DFT (r2SCAN) predicts that orthorhombic K$_{2}$CuVSe$_{4}$ in Fddd, no. 70 has an electronic dielectric permittivity ε$_{el}$ (r2SCAN meta-GGA) of 6.18.
DFT (r2SCAN) gives monoclinic KNaB$_{2}$Te$_{2}$O$_{10}$ in C2, no. 5 an electronic dielectric permittivity ε$_{el}$ (r2SCAN meta-GGA) of 3.71.
DFT (r2SCAN) predicts that Sc2Ti5O13 in Cmcm has an electronic dielectric permittivity ε$_{el}$ (r2SCAN meta-GGA) of 5.25.
DFT (r2SCAN) predicts that Rb2Cr2O7 in C2/c has an electronic dielectric permittivity ε$_{el}$ (r2SCAN meta-GGA) of 2.77.
DFT (r2SCAN) gives rhombohedral ZnBeSiO$_{4}$ in R3, no. 146 an electronic dielectric permittivity ε$_{el}$ (r2SCAN meta-GGA) of 2.88.
DFT (r2SCAN) gives tetragonal Zn$_{3}$OF$_{4}$ in P$\bar{4}$m2, no. 115 an electronic dielectric permittivity ε$_{el}$ (r2SCAN meta-GGA) of 2.43.
DFT (r2SCAN) gives Zn₂InGaAl₂Sn₂N₈ in Pc an electronic dielectric permittivity ε$_{el}$ (r2SCAN meta-GGA) of 5.92.
DFT (r2SCAN) predicts that triclinic Cu$_{2}$Zn$_{2}$Ge$_{3}$I$_{12}$ in P$\bar{1}$, no. 2 has an electronic dielectric permittivity ε$_{el}$ (r2SCAN meta-GGA) of 5.87.
DFT (r2SCAN) predicts that trigonal Li$_{2}$AcInSe$_{4}$ in P3$_{1}$21, no. 152 has an electronic dielectric permittivity ε$_{el}$ (r2SCAN meta-GGA) of 5.59.
DFT (r2SCAN) gives monoclinic YCu$_{2}$ScS$_{4}$ in P2$_{1}$/m, no. 11 an electronic dielectric permittivity ε$_{el}$ (r2SCAN meta-GGA) of 7.98.
DFT (r2SCAN) predicts that trigonal Sc$_{2}$WO$_{6}$ in P321, no. 150 has an electronic dielectric permittivity ε$_{el}$ (r2SCAN meta-GGA) of 4.89.
DFT (r2SCAN) predicts that hexagonal Dy$_{2}$O$_{2}$S in P6$_{3}$/mmc, no. 194 has an electronic dielectric permittivity ε$_{el}$ (r2SCAN meta-GGA) of 4.79.